Simulation summary

Zr6CO [R32]
functional: r2SCAN+D3(BJ)
DOS near EF (about ±0.4 eV): 0.713 states/eV per atom

Mg3CdZn2Te3S3 [Pm]
functional: MACE-MPA-0 (machine-learned potential)
mean atomic volume: 27.8 Å³/atom

Zn2Sc(11-20) surface [P6/mmm], 8.6 Å slab
functional: HSE06
remark: doubtful: it includes the strain energy of another functional's geometry
surface energy σ: 1.58 J/m2

P2Te3 [C2/m]
functional: r2SCAN+D3(BJ)
bulk elastic modulus: 36 GPa

CaPtGa [P-6m2], neutral B interstitial, 36-atom cell, from the pure elements
functional: optPBE-vdW
remark: doubtful: it includes the strain energy of another functional's geometry
defect formation energy: 1.04 eV

Ag2Cu3In [Cm]
functional: N12
remark: doubtful: it includes the strain energy of another functional's geometry
enthalpy of formation: 0.04 eV per atom

RbCl [R3m], Br substituting for Cl (site 2 of 2), 1 in 14
functional: HSE06
calculated widest DOS gap near the Fermi level EF: 5.808 eV
calculated HOMO-LUMO gap: 5.808 eV
experimental value: undoped RbCl (rocksalt, Fm-3m): band gap = 8.2 eV (80 K, direct, Γ15(3/2)-Γ1 interband threshold, optical absorption)

Ba2Ca3Ag2 [C2/m]
functional: HSE03
DOS near EF (about ±0.2 eV): 0.779 states/eV per atom

Zn2HgMgTe4 [P3m1], neutral V_Mg, 32-atom simulation cell
functional: r2SCAN+D4
remark: doubtful
total spin magnetic moment of the cell: 0.340 μ_B
maximum local spin moment: 0.099 μ_B

Al6ZrSc2 [P6/mmm]
functional: PBEsol
DOS near EF (about ±0.2 eV): 0.334 states/eV per atom
Voigt–Reuss–Hill shear modulus: 75.34 GPa
Hill Young's modulus EH: 179.6 GPa
C11: 204.6 GPa
C12: 59.12 GPa
C13: 48.93 GPa

Cu3PdPt2(110) surface [P4/mmm], 7.7 Å slab
functional: HSE06
remark: doubtful
DOS near EF (about ±0.2 eV): 0.403 states/eV per atom

Rb2AgBr3 [Pnma]
functional: PBE0
calculated widest DOS gap near the Fermi level EF: 4.757 eV
calculated HOMO-LUMO gap: 4.757 eV

CdPb3S2Se2 [R-3m]
functional: HISS+SOC
calculated E_gap: 0.69 eV

Mo2TiZrC4 [C2/m]
functional: SevenNet-l3i5 (machine-learned potential)
Voigt–Reuss–Hill shear modulus: 139.7 GPa
Hill Young's modulus EH: 355.6 GPa
νH: 0.273
longitudinal wave speed cL in a polycrystal: 7.909 km/s
polycrystalline transverse sound velocity: 4.420 km/s
Debye characteristic temperature from elastic data: 658.6 K

HgZn3SSe3 [Cm]
functional: r2SCAN+SOC
conduction-band effective mass: 0.10 mₑ

lithium zinc orthophosphate(100) surface [I-4], 9.5 Å slab
functional: MACE-MPA-0 (machine-learned potential)
surface energy σ: 0.63 J/m2